{"formula": "amorphous InGaZnO4 of low density (4.75 g/cm³)", "case": "In atom (bonded to 6 O at 2.05 to 2.42 Å), defect-free, quenched sample 6", "xc": "r²SCAN", "remark": "such values missed their lab check, which had only other elements; a learned potential made the glass", "C_Q(¹¹⁵In) [MHz]": 362, "electric-field-gradient (EFG) asymmetry η": 0.37}